[PBEsol] S diffusion along the Σ9 (114)[1-10] symmetric tilt grain boundary in fcc Ir (remark: the same calculation in r2SCAN missed its lab check): vacancy-mediated migration barrier of substitutional S on Ir sites along [1-10], as an S–vacancy pair = 1.31 eV, vacancy-mediated migration barrier of substitutional S on Ir sites along [22-1], as an S–vacancy pair = 2.79 eV, migration activation energy Em of interstitial(cy) S parallel to [1-10] = 0.86 eV, migration activation energy Em of interstitial(cy) S parallel to [22-1] = 3.58 eV